## BaNiO₂ (space group No. 63), (100) surface, 8.4 Å slab
HSE06 results
ionization energy: 4.46 eV

## KNa2Sb, (110) film, about 8 Å thick, with Li for the outermost Na
HISS+SOC results
ionization energy: 3.62 eV

## TiSn2S6 (space group R-3), sheet, 2 layers
r2SCAN+D3(BJ) results
remark: doubtful: the cells may differ in a second way, such as a distortion that only some of them made, so their differences needn't come from the stated change
ionization energy: 7.09 eV

## Cd2Hg3STe4 (space group Cm), (010) surface, 9.0 Å film
HSE06 results
ionization energy: 5.68 eV

## Ni₂PtF₈ (space group No. 12), (001) surface, 12.5 Å slab
LDA+U results
remark: not the ground state
ionization energy: 7.67 eV

## ScIrO₄ (space group No. 14), (010) surface, 7.6 Å slab
HISS+SOC results
ionization energy: 7.68 eV

## ordered Ga₀.₂₅Al₀.₇₅As₀.₂₅Sb₀.₇₅ (space group No. 156), (112̄0) surface, 4.3 Å slab
sX-LDA results
ionization energy: 5.81 eV

## BaH4O2Br2 (space group C2/c), (001) surface, 3.8 Å film
r2SCAN-L results
ionization energy: 6.33 eV

## ordered In₀.₅Ga₀.₅F₃ (space group No. 148), (112̄0) surface, 10.3 Å slab
HISS results
ionization energy: 12.25 eV

## NaAsS₂ (space group No. 15), (100) surface, 13.2 Å slab
PBEsol results
ionization energy: 4.99 eV

## CrOCl, sheet
LAK results
ionization energy: 6.75 eV

## ordered In₀.₆Ga₀.₄As₀.₈Sb₀.₂ (space group No. 160), (112̄0) surface, 4.2 Å slab
PBEsol results
ionization energy: 5.13 eV

## GeP (space group R-3m), sheet, 3 layers
optB86b-vdW results
ionization energy: 5.10 eV

## ScMoO4F (space group C2/m), (001) surface, 14.8 Å film
LDA results
ionization energy: 9.21 eV

## Ca₂MgSbBi (space group No. 36), (100) surface, 9.4 Å slab
TASK results
ionization energy: 3.70 eV

## Sr₂RuH₆ (space group No. 225), (111) surface, 13.0 Å slab
PBEsol results
ionization energy: 3.38 eV

## SrZrO₃ (space group No. 15), (001) surface, 11.1 Å slab
PBEsol results
ionization energy: 5.25 eV

## SnGe₂ (space group No. 74), (001) surface, 12.0 Å film with H-terminated surfaces
HSE06 results
ionization energy: 4.51 eV

## Ag₂NiGaF₈ (space group No. 65), (010) surface, 7.4 Å slab
HSE06 results
ionization energy: 8.12 eV

## Zn₃SeTe₂ (space group No. 9), (010) surface, 12.6 Å slab
r²SCAN results
ionization energy: 5.51 eV

## ordered In₀.₂Al₀.₈Sb (space group No. 119), (100) surface, 8.8 Å slab
rev-vdW-DF2 results
ionization energy: 4.92 eV

## AcFBrI, S substituting for F in a sheet, 1 in 9
SOGGA results
ionization energy: 6.23 eV

## ordered In₀.₂Al₀.₈N (space group No. 82), (100) surface, 10.6 Å slab
HSE06 results
ionization energy: 6.56 eV

## ordered Hf₀.₇₅Zr₀.₂₅Se₀.₂₅Te₁.₇₅, sheet
HSE06 results
ionization energy: 4.99 eV

## LaHfSbO6 (space group P312), (11-20) surface, 8.1 Å film
HSEsol results
ionization energy: 7.78 eV

## AgAs₂ (space group No. 14), (100) surface, 11.7 Å slab
HISS+SOC results
ionization energy: 4.72 eV

## CsLaSTe (space group No. 160), (112̄0) surface, 4.5 Å slab
optB88-vdW results
ionization energy: 4.75 eV

## WTiO₄ (space group No. 26), (110) surface, 3.6 Å slab
BLYP results
ionization energy: 4.65 eV

## BaCoF₆ (space group No. 166), (112̄0) surface, 3.6 Å slab
r2SCAN+rVV10 results
ionization energy: 8.36 eV

## CuIn₂Se₃Cl (space group No. 8), (010) surface, 6.1 Å slab
r2SCAN+D3(BJ)-ATM results
ionization energy: 5.62 eV

## KIO2F2 (space group Pca21), (100) surface, 12.4 Å film
mBEEF results
ionization energy: 6.64 eV

## CdHg2Se2Te (space group Cmc21), (100) surface, 6.6 Å film
vdW-DF2 results
ionization energy: 5.81 eV